* zinc-blende ZnS, substitutional Ir impurity at the Zn site (Ir_Zn): HSE Ir–S nearest-neighbour bond length for charge -1 2.31 angstrom, off-centre displacement of the Ir atom at charge -1 0.37 angstrom
* O diffusion along the coincidence interface of Cu(111) with N-terminated wurtzite AlN(000-1), 13:9 lattice match, 13.9° rotation, strains of -2.2% and -2.2% in AlN: r²SCAN (remark: this method missed its lab check; an idealized interface; some host atoms leave their sites in the lowest form; the cell's two interfaces act on each other across the thin layer) E_segr vs the solute in its ground-state site in bulk Cu (<0 = bound) -0.96 eV
* Pd6/Ir(111), most favorable stacked or standing-up configuration: r²SCAN+rVV10 shortest Pd-Pd bond length in the cluster 2.57 angstrom, nearest-neighbor distance to a surface Ir atom 2.55 angstrom, sum of the Bader charges of the cluster atoms -0.04 e, cluster-projected net spin moment, Hirshfeld scheme 0.0 μ_B, adhesion energy relative to the free cluster frozen in its supported geometry (positive = bound) 13.71 eV
* intermetallic RuAl (Pm3̄m, no. 221), random substitution of ruthenium by magnesium, 24% of Ru sites, equivalent to 11.8 per 100 total lattice sites: LDA on PBEsol geometries Fermi-level DOS per atom 0.34 states/(eV atom)
* titanium nitride Ti₂N (P4₂/mnm, no. 136), Brᵢ diffusion: r²SCAN+rVV10 on rescaled r²SCAN geometries (remark: not checked against measurements; the small cell strains the saddle, raising its energy) classical energy barrier to three-dimensional migration (no ZPE) 2.44 eV, activation energy for three-dimensional migration including r2SCAN zero-point energy 2.43 eV
* H₃O⁺-assisted cleavage of the Ti–O bond by HF in water for the Ti(OH)₃-OTi(OH)₃ cluster model of TiO₂, via initial addition of the incoming ligand to the metal, 1 M etchant as a preformed complex, 3 added explicit waters: ωB97M-V/SMD//B3LYP-D4 (remark: this method missed its lab check; no saddle was found, so a constrained structure stands in for it; includes the metal's uptake of water; the metal may hold too few waters; forms with a further bridge, which can be much lower, were left out) electronic energy change from the isolated reactants to transition state 2 (Ti-O bond dissociation) -125.7 kJ mol⁻¹
* β-Ga₂O₃ (C2/m, no. 12), substitutional Mn impurity at the Ga site (Mn_Ga), charge -1, spin 5/2, on the Ga site with 6 O at a mean 2.00 Å, about Cs symmetry, nucleus: O with 3 Ga at 1.84 to 2.03 Å and 1 Mn at 2.25 Å, 2.25 Å from the atom with the most spin, mean of 3 alike: HSE ¹⁷O HFC principal value A_ii (lowest in magnitude) -6.55 MHz, ¹⁷O A-tensor eigenvalue of intermediate magnitude -6.59 MHz, largest-magnitude principal value of the ¹⁷O hyperfine tensor -10.4 MHz, core spin-polarisation contribution to A_iso(¹⁷O) 0.58 MHz
* Nb4/Cu(100), lowest-energy isomer identified, without surface reaction: GGA-PBEsol (remark: the same calculation in r2SCAN+rVV10 missed its lab check) E_b/n relative to isolated adatoms (positive = attractive) 1.97 eV, reaction energy for cluster(N) → cluster(N−1) + isolated adatom, all adsorbed 3.04 eV, formation energy per atom with respect to bulk metal 1.33 eV, splitting energy into 2-atom + 2-atom adsorbed clusters 2.43 eV
* hydroxylated m-HfO₂(1̄11) slab with 2.3 singly coordinated and 2.3 bridge-bonded OH groups per nm² of surface, surface Hf atom (bonded to 6 O, and to N of the adsorbate; 1.8 Å below the adsorbate-free surface's top heavy atom) beside intact adsorbed MeNH2, adsorption density 0.76 nm⁻²: r²SCAN+rVV10 smallest bonded Hf–O distance 2.07 angstrom, largest bonded Hf–O distance 2.24 angstrom, distance from surface Hf to the bonded N atom of the adsorbate 2.35 angstrom
* wurtzite GaN (P63mc), Mn on Ga's site next to Si on Ga's site, charge 0, spin 5/2, about Cs symmetry, nucleus: Ga with 4 N at 1.90 to 2.03 Å, 3.17 Å from the atom with the most spin, mean of 2 alike: HSE C_Q(⁶⁹Ga) 17.2 MHz, electric field gradient asymmetry parameter 0.78, integrated spin magnetization in the atom's Voronoi volume 0.007 electrons, spin-up minus spin-down s occupation in the atom's PAW sphere 0.002 electrons, p contribution to the site's PAW-sphere spin magnetisation 0.002 electrons, integrated d spin density inside the atomic PAW sphere 0.002 electrons
* zinc-blende CdS (F-43m), vanadium (V, which isn't a vacancy) on Cd's site: r²SCAN with HSE06 band edges (remark: less sure for a partly filled d or f shell; a charge may not be stable; this method missed its lab check) (2+/1+) double donor level above the valence band 0.19 eV, (2+/1+) double donor level below the conduction band 1.92 eV
* amorphous In-Ga mixed oxide with a molar In-to-Ga ratio of 2:1, O atom (bonded to 2 In and 2 Ga; 3.23 Å from the defect) at interstitial H (charge -1; as H on metal; nearest metals Ga at 1.7 Å, In at 1.9 Å, Ga at 3.0 Å, In at 3.2 Å and In at 3.4 Å): r²SCAN (remark: not checked against measurements; a learned potential made the glass; the structure isn't a minimum in HSE06; usually not the lowest form at this charge; without the cell's charged background, about 0.2 eV higher per unit of positive charge; with the core hole its sign may differ) initial-state O 1s binding energy relative to the average for oxygen in the defect-free film 0.16 eV, defect-induced initial-state shift in the O 1s binding energy of the same atom -0.11 eV